First-principles data

Formula	System	Method	Remark	Result
clean TiN(100)	reaction [C6H5O]* + Ru(tmm)(CO)3 → [C6H5O]Ru(tmm)(CO)2* + CO (Ru(tmm)(CO)3 = tricarbonyl(trimethylenemethane)ruthenium) at a full inhibitor layer of phenol (bound by phenol → C6H5O* + ½ H2; 5.6 per nm²), cell footprint 1.78 nm², gas pressure set to 10 Pa	transition-state theory on optB88-vdW//r²SCAN+rVV10	not checked against measurements; from a constrained structure, not a true saddle; other bonds change too; the final products' energy is unknown; with estimated vibrations	log10(r_net / s⁻¹) per site at 150 °C, competing reactions neglected -137.4; log10(r_net / s⁻¹) per site at 250 °C, competing reactions neglected -111.6; log10(r_net / s⁻¹) per site at 350 °C, competing reactions neglected -94.0
Ru(0001) (clean surface)	reaction Rh(acac)3 → C15H20O6Rh* + H* (by C-H scission; Rh(acac)3 = tris(acetylacetonato)rhodium), cell footprint 1.57 nm², gas pressure set to 10 Pa	transition-state theory on r²SCAN+rVV10	this method missed its lab check on sticking probabilities; with estimated vibrations	log10 kr (reverse reaction, kr in s⁻¹) at 250 °C 4.6; log10 of the reaction probability at 250 °C 0.0
hydroxylated m-HfO2(-111) (2.3 terminal OH/nm², 2.3 bridging OH/nm²)	reaction [C4H9S]* + MoO2Cl2 → Cl* + [C4H9S]MoO2Cl at a full inhibitor layer of butanethiol (bound by BuSH + OH* → C4H9S* + H2O; 3.8 per nm²), A = 1.31 nm² per cell	rev-vdW-DF2//r²SCAN+rVV10	not checked against measurements	reaction energy including product desorption, relative to the separated reactants 0.41 eV
Cu(111) (clean surface)	reaction MoO2Cl2 → MoO2Cl* + Cl* at a full inhibitor layer of acetic acid (bound by AcOH → C2H3O2* + ½ H2; 6.7 per nm²), cell footprint 1.48 nm², gas pressure set to 10 Pa	transition-state theory on rev-vdW-DF2//r²SCAN+rVV10	not checked against measurements; from a constrained structure, not a true saddle; the inhibitors move aside, over an unknown barrier; the top may be a constrained point on the way into the layer; with estimated vibrations	log10 k_fwd (k_fwd in s⁻¹, adsorbed reactant) at 400 °C 7.6; log10 kr (reverse reaction, kr in s⁻¹) at 400 °C 6.5
amorphous SiO2 with 4.1 × 10¹⁴ F atoms/cm²	reaction F* + Hf(MeCp)2Me(OMe) → Me* + Hf(MeCp)2F(OMe) (Hf(MeCp)2Me(OMe) = methoxo(methyl)bis(methylcyclopentadienyl)hafnium), A = 1.45 nm² per cell	optB88-vdW//r²SCAN+rVV10	r2SCAN+rVV10 missed its lab check on barriers; a lower path may exist; one patch of a glass that a learned potential made; the slab has a lower form	apparent barrier (transition state vs. separated reactants) 0.07 eV
W(110) (clean surface)	reaction [C8H18O3P]* + MoCl5 → Cl* + [C8H18O3P]MoCl4* at a full inhibitor layer of octylphosphonic acid (bound by OctPO3H2 → PC8H18O3* + ½ H2; 5.4 per nm²), less one molecule per cell,, A = 1.48 nm² per cell	r²SCAN+rVV10	not checked against measurements; the reference layer relaxed to a lower form	energy of the adsorbed products relative to the separated reactants -2.52 eV